Pd7Se6 (P-3m1) was studied in the learned potential PET-MAD, at its own relaxed structure and not DFT's, where its volume in a learned potential, at its own relaxed structure equals 20.16 Å³ per atom, its formation energy in a learned potential, at its own relaxed structures equals -0.311 eV per atom and its energy above rivals in a learned potential, at its own relaxed structures equals 71 meV per atom.